Calculated properties

We ran DFT (PBEsol) on Mg2SiGeAs4 (I-4, no. 82) (remark: doubtful) and found that its mean electron mass is 0.11 m_e.
We ran DFT (LDA) on MgZnSe2 (Pmn21) and found that its mean electron mass is 0.14 m_e.
When ScSbO4 (Cmmm, no. 65) is calculated with DFT (r2SCAN), the mean electron mass is 0.36 m_e.
When NaLiSn2Cl6 (R3) is calculated with MS0, the mean electron mass is 1.15 m_e.
We ran DFT (r2SCAN) on KAgCu2Br4 (I222, no. 23) and found that its mean electron mass is 0.46 m_e.
We ran PBEsol+U on TaNbV2O10 (Amm2, no. 38) and found that its mean electron mass is 1.11 m_e.
We ran OFR2 on RbBaBO3 (C2/m, no. 12) and found that its mean electron mass is 0.58 m_e.
When CsRbAuP (P21/m) is calculated with optB88-vdW, the mean electron mass is 0.40 m_e.
We ran DFT (PBEsol) on Mg2LiInSe4 (Cm) and found that its mean electron mass is 0.18 m_e.
When Ti2Pt2GeC (R3m, no. 160) is calculated with DFT (LDA), the mean electron mass is 0.57 m_e.
When Sr3CaTa2O9 (P-3m1, no. 164) is calculated with r²SCAN+D3(BJ), the mean electron mass is 0.64 m_e.
We ran DFT (LDA) on B5N2PAs2 (Cm, no. 8) and found that its mean electron mass is 0.48 m_e.
We ran DFT (r2SCAN) on HgPb2I4 (C2/m, no. 12) and found that its mean electron mass is 0.38 m_e.
When Ba2Cu2O3 (C2/m) is calculated with AK13, the mean electron mass is 1.07 m_e.
When MgCd2ZnSO3 (Pm, no. 6) is calculated with rMS-RPBEl, the mean electron mass is 0.19 m_e.
When Na2AlGaS4 (I-4, no. 82) is calculated with AM05, the mean electron mass is 0.30 m_e.